DFT results

Formula; Symmetry; System; Functional; Remark; Phonon frequency below which 50% of the heat is carried [1/cm]; Phonon frequency below which 90% of the heat is carried [1/cm]
Sc11Ge10; No. 139; temp. 300 K; r2SCAN meta-GGA; -; 52; 137
Ag2BeGeSe4; I-4; at 300 K; r2SCAN meta-GGA; -; 31; 91
SrAgP; P63/mmc; at 300 K; r2SCAN meta-GGA; -; 70; 134
ScTe (scandium monotelluride); No. 194; temp. 600 K; r2SCAN meta-GGA; -; 52; 102
double perovskite Ba2ErRuO6; -; temp. 600 K; r2SCAN meta-GGA; -; 78; 193
benitoite-type BaSi4O9; -; temp. 300 K; r2SCAN meta-GGA; -; 124; 385
Ca2NbWN5; Cmc21; at 600 K; r2SCAN meta-GGA; -; 75; 240
CaNi(CO3)2; R-3; at 600 K; r2SCAN+U; -; 79; 211
B1 sodium bromide; -; temp. 300 K; r2SCAN+rVV10; -; 48; 88
B2 cobalt monosilicide; -; temp. 600 K; r2SCAN meta-GGA; These force constants put the top of the spectrum at 397 cm⁻¹, where frozen waves give 421, so the fit is doubtful; 153; 290
Sr2InAlO5; Cmc21; at 600 K; r2SCAN meta-GGA; -; 69; 324
LaCr4Se8; No. 166; temp. 300 K; r2SCAN meta-GGA; -; 41; 92